crystal	case	theory	remark	result
bare Ru(0001)	reaction MoO2Cl2 → MoO2Cl2* (between the inhibitors) at a full inhibitor layer of bis(dimethylamino)dimethylsilane (bound by SiMe2(NMe2)2 → SiC6H17N2* + ½ H2; 1.9 per nm²), 1.57 nm² cell	r²SCAN+rVV10	not checked against measurements; the inhibitors move aside, over an unknown barrier; the top may be a constrained point on the way into the layer	transition-state energy (relative to the separated reactants) -0.92 eV
OH-terminated amorphous SiO2 (4.1 OH nm⁻²)	reaction O-H* + MoO2Cl2 → O-MoO2Cl* + HCl at a full inhibitor layer of methanesulfonic acid (bound by MeSO3H + OH* → CH3SO3* + H2O; 3.4 per nm²), 1.45 nm² periodic slab model	ωB97M-V//r²SCAN+rVV10	not checked against measurements; one patch of a glass that a learned potential made; the slab has a lower form	transition-state energy (relative to the separated reactants) 1.42 eV; activation barrier (from the adsorbed state) 2.10 eV; reaction energy (from the separated reactants to the adsorbed products) 0.16 eV; reaction energy (from the separated reactants to the separated products) 0.50 eV
amorphous Si3N4 with 4.3 NH2 and 4.3 NH per nm²	reaction N-H* + Hf(MeCp)2Me(OMe) → N-Hf(MeCp)2Me* + MeOH (Hf(MeCp)2Me(OMe) = methoxo(methyl)bis(methylcyclopentadienyl)hafnium) at a full inhibitor layer of acetic acid (bound by AcOH + NH2* → C2H3O2* + NH3; 4.3 per nm²), less one molecule per cell,, 1.16 nm² cell	ωB97M-V//r²SCAN+rVV10	not checked against measurements; a spectator ligand has slipped on or left its metal; its edge-sharing tetrahedra may be unusually reactive; one patch of a glass that a learned potential made; the slab has a lower form	transition-state energy (relative to the separated reactants) 1.30 eV; activation barrier (from the adsorbed state) 2.51 eV; shift of the transition-state energy by the inhibitor (inhibited less uninhibited surface, each at its best site) 1.47 eV; reaction energy (from the separated reactants to the adsorbed products) 0.83 eV; reaction energy (from the separated reactants to the separated products) 1.39 eV
OH-terminated amorphous Al2O3 (7.2 OH nm⁻²)	reaction O-H* + MoOCl4 → O-MoOCl3* + HCl at a full inhibitor layer of butylphosphonic acid (bound by BuPO3H2 + OH* → PC4H10O3* + H2O; 5.4 per nm²), 1.11 nm² periodic slab model	HSE06-D3(BJ)//r²SCAN+rVV10	not checked against measurements; from a constrained structure, not a true saddle; one patch of a glass that a learned potential made; the reference layer relaxed to a lower form; the slab has a lower form	transition-state energy (relative to the separated reactants) 8.68 eV; activation barrier (from the adsorbed state) 9.26 eV; shift of the transition-state energy by the inhibitor (inhibited less uninhibited surface, each at its best site) 10.06 eV
OH-terminated amorphous HfO2 (6.7 OH nm⁻²)	reaction [C6H6N]* + Hf(OtBu)4 → OtBu* + [C6H6N]Hf(OtBu)3 (Hf(OtBu)4 = tetrakis(tert-butoxo)hafnium) at a full inhibitor layer of aniline (bound by aniline + OH* → C6H6N* + H2O; 4.2 per nm²), less one molecule per cell,, 1.19 nm² periodic slab model	optB88-vdW//r²SCAN+rVV10	not checked against measurements; an unconfirmed saddle; one patch of a glass that a learned potential made	transition-state energy (relative to the separated reactants) 0.38 eV
bare W(110) surface	reaction Hf(NMe2)4 → C8H23HfN4* + H* (by C-H scission; Hf(NMe2)4 = tetrakis(dimethylamido)hafnium) at a full inhibitor layer of 1,2,4-triazole (bound by triazole → C2H3N3*; 2.7 per nm²), less one molecule per cell,, 1.48 nm² periodic slab model	rev-vdW-DF2//r²SCAN+rVV10	not checked against measurements	transition-state energy (relative to the separated reactants) -0.81 eV; activation barrier (from the adsorbed state) 0.83 eV; shift of the transition-state energy by the inhibitor (inhibited less uninhibited surface, each at its best site) 2.23 eV; reaction energy (from the separated reactants to the adsorbed products) -2.16 eV